Computed values

crystal  symmetry  theory  result
Hf2SnTe2  R-3m  r2SCAN+rVV10  current spin polarisation (positive for majority spin) 0.0 %
YPd2Si  Pnma  r2SCAN  current spin polarisation (positive for majority spin) 0.0 %; lowest intraband plasma frequency over all polarization directions 1.90 eV; largest plasma energy ħω_p along any direction 2.94 eV; ρλ product 30.2 10⁻¹⁶ Ω m²; resistivity times electron mean free path along the axis where the product is smallest 21.4 10⁻¹⁶ Ω m²; worst-axis ρλ product 48.6 10⁻¹⁶ Ω m²
HfSbTe  P4/nmm, tetragonal  r2SCAN  current spin polarisation (positive for majority spin) 0.0 %; lowest intraband plasma frequency over all polarization directions 1.41 eV; largest plasma energy ħω_p along any direction 4.97 eV; ρλ product 20.3 10⁻¹⁶ Ω m²; resistivity times electron mean free path along the axis where the product is smallest 14.8 10⁻¹⁶ Ω m²; worst-axis ρλ product 81.5 10⁻¹⁶ Ω m²
SrAg$_{2}$Bi$_{2}$  P4/nmm, tetragonal  PBE  current spin polarisation (positive for majority spin) 0.0 %; plasma frequency anisotropy ω$_{p}$,mid/ω$_{p}$,min 2.7
Pd$_{2}$PtTl$_{3}$  Cmmm, orthorhombic  r2SCAN  current spin polarisation (positive for majority spin) 0.0 %
lutetium dodecaboride  Fm$\bar{3}$m, cubic  r2SCAN  current spin polarisation (positive for majority spin) 0.0 %; lowest intraband plasma frequency over all polarization directions 5.42 eV; largest plasma energy ħω_p along any direction 5.42 eV; ρλ product 18.3 10⁻¹⁶ Ω m²; resistivity times electron mean free path along the axis where the product is smallest 18.3 10⁻¹⁶ Ω m²; worst-axis ρλ product 18.3 10⁻¹⁶ Ω m²
Y4Pt3Si  Pmn21  r2SCAN  current spin polarisation (positive for majority spin) 0.0 %; lowest intraband plasma frequency over all polarization directions 0.90 eV; largest plasma energy ħω_p along any direction 1.93 eV; ρλ product 51.2 10⁻¹⁶ Ω m²; resistivity times electron mean free path along the axis where the product is smallest 30.3 10⁻¹⁶ Ω m²; worst-axis ρλ product 105.3 10⁻¹⁶ Ω m²
CrB-type YGe  -  r2SCAN  current spin polarisation (positive for majority spin) 0.0 %; lowest intraband plasma frequency over all polarization directions 2.02 eV; largest plasma energy ħω_p along any direction 5.71 eV; ρλ product 18.4 10⁻¹⁶ Ω m²; lowest principal value of the ρλ tensor 8.3 10⁻¹⁶ Ω m²; worst-axis ρλ product 69.8 10⁻¹⁶ Ω m²
K$_{4}$AgPbBi$_{2}$  Pma2, orthorhombic  r2SCAN+rVV10  current spin polarisation (positive for majority spin) 0.0 %; Fermi velocity (RMS average) 6.39 10⁵ m/s; lowest intraband plasma frequency over all polarization directions 0.22 eV; ρλ product 103.2 10⁻¹⁶ Ω m²; resistivity times electron mean free path along the axis where the product is smallest 46.5 10⁻¹⁶ Ω m²; largest intraband plasma frequency 3.28 eV
Y$_{2}$Ir  Pbcm, orthorhombic  r2SCAN  current spin polarisation (positive for majority spin) 0.0 %; lowest intraband plasma frequency over all polarization directions 2.23 eV; largest plasma energy ħω_p along any direction 2.82 eV; ρλ product 22.0 10⁻¹⁶ Ω m²; resistivity times electron mean free path along the axis where the product is smallest 18.1 10⁻¹⁶ Ω m²; worst-axis ρλ product 27.4 10⁻¹⁶ Ω m²
MgCo$_{4}$Ge$_{6}$  I$\bar{4}$2m, tetragonal  r2SCAN  current spin polarisation (positive for majority spin) 0.0 %; lowest intraband plasma frequency over all polarization directions 1.77 eV; largest plasma energy ħω_p along any direction 3.25 eV; ρλ product 28.7 10⁻¹⁶ Ω m²; resistivity times electron mean free path along the axis where the product is smallest 22.5 10⁻¹⁶ Ω m²; worst-axis ρλ product 64.4 10⁻¹⁶ Ω m²
ScZr2Te  I-4  r2SCAN  current spin polarisation (positive for majority spin) 0.0 %; lowest intraband plasma frequency over all polarization directions 1.24 eV; largest plasma energy ħω_p along any direction 1.63 eV; ρλ product 45.2 10⁻¹⁶ Ω m²; resistivity times electron mean free path along the axis where the product is smallest 33.3 10⁻¹⁶ Ω m²; worst-axis ρλ product 54.9 10⁻¹⁶ Ω m²